p(2×1)-O/Mo(110) (0.5 ML, threefold hollow), C atom (in CO; bonded to O, and to 3 Mo of the surface) of reacted W(CO)6 (split into C5O5W (on Mo and O) and CO (on Mo)), adsorbate coverage of 0.89 per nm² / r2SCAN+rVV10 (remark: other products may be lower) / d_C-O 1.17 Å / shortest adsorbate–surface C–Mo distance 2.00 Å / longest C–Mo(surf) bond length 2.61 Å / vertical position with respect to the top non-H surface atom prior to adsorption 0.6 Å
BH⁻ formation by electron attachment to gas-phase B(O)H with loss of a neutral oxygen atom / ωB97M-V//ωB97X-D3(BJ) (remark: not checked against measurements) / Eth (thermochemical, 0 K) 9.44 eV
reaction RhCp(CO)* → Rh(Cp)* + CO* on Rh(111) / rev-vdW-DF2 (remark: this method puts whole depositions too far uphill) / reaction energy E_rxn, non-interacting separate adsorbates 0.00 eV
(La, Ta) co-doped monoclinic HfO2 (P21/c) with 3.12% La and 3.12% Ta on the cation sites, fully relaxed, single Hf30LaTaO64 SQS / LDA / mean static relative permittivity at constant strain 18.1 / minimum principal value of the static relative permittivity tensor at fixed strain 14.6 / second-largest principal static permittivity at constant strain 18.8 / greatest principal value of the static relative permittivity tensor at zero strain change 20.8
RhTaGe (No. 62), crystal structure from r2SCAN, cell edges b, a, c in order of increasing length / r2SCAN + Boltzmann transport with a constant mean free path (remark: not checked against measurements) / three-axis average of the transverse orbital MR at a field-mean free path product of 100 T nm 3.3 % / three-axis average of the transverse orbital MR at a field-mean free path product of 1000 T nm 140 % / longitudinal Lorentz-force magnetoresistance Δρ/ρ0 (three-axis mean, B × mean free path = 100 T nm) 1.2 % / longitudinal Lorentz-force magnetoresistance Δρ/ρ0 (three-axis mean, B × mean free path = 1000 T nm) 22 %
gaseous TiMe3⁺, cation of: trimethyltitanium / ωB97M-V//ωB97X-D3(BJ) / ground state multiplicity M 1
AuYSi (No. 194), cell and coordinates from the r²SCAN meta-GGA / r²SCAN / areal ballistic conductance for transport normal to the (0001) plane 0.383 ×10¹⁵ S/m² / areal ballistic conductance for transport normal to the (10-10) plane 0.353 ×10¹⁵ S/m² / areal ballistic conductance for transport normal to the (11-20) plane 0.347 ×10¹⁵ S/m² / areal ballistic conductance for transport normal to the (10-11) plane 0.362 ×10¹⁵ S/m²
amorphous phase of InGaZnO4 (270 K/ps quench), O atom (bonded to 2 In and 2 Ga; to 1 In and 2 Ga without the defect; 3.60 Å from the defect) at interstitial H (charge -1; as a hydroxyl; nearest metals Zn at 2.6 Å, In at 2.7 Å, In at 2.7 Å, In at 2.7 Å and In at 2.9 Å) / r²SCAN (remark: such values missed their lab check; a learned potential made the glass; it may ionize in a larger cell; metals trap two of the electrons, and in HSE06 such forms are almost never as stable as charge +1) / C_Q(¹⁷O) 3.20 MHz / electric field gradient asymmetry parameter 0.74
HfO2 with an amorphous structure, reaction Hf-O + H2O → Hf-OH + H-O of one molecule with one Hf-O bond, at one representative 2.21 Å Hf–O bond, attacked Hf coordinated by 6 O, leaving O by 4 Hf at 92°, 97° and 121° to that bond / r2SCAN on r2SCAN+rVV10 geometries (remark: not checked against measurements; a learned potential made the glass; other bonds change too; the search is unsure in glasses with a metal) / E(pre-reaction complex) − E(empty glass) − E(free molecule) 1.18 eV
*H2O → *OH + *H on Ir(111) predosed with oxygen to 5.8 atoms nm⁻², in-plane cell area 1.03 nm² / harmonic transition-state theory on r2SCAN+rVV10//rev-vdW-DF2 (remark: the same calculation in rev-vdW-DF2 missed its lab check on clean surfaces' barriers) / log10(kf/s⁻¹) at 200 °C 2.0 / log10(kf/s⁻¹) at 300 °C 3.8 / log10(kf/s⁻¹) at 400 °C 5.1 / log10 of the reverse rate coefficient in s⁻¹ per surface site at 300 °C, for unit coverages of the reacting species 6.9
gas-phase dissociation GaMe(OSiH3) → Ga(OSiH3) + CH3 / PBE0-D3(BJ)//ωB97X-D3(BJ) (remark: not checked against measurements) / 0 K bond dissociation energy 0.83 eV
EtOH adsorbed on Ge(100)-(2×1), with one Cl on each dimer atom, coverage 0.78 per nm², intact / r2SCAN+rVV10 (remark: not checked against measurements) / adsorption energy, negative when adsorption is favourable -0.43 eV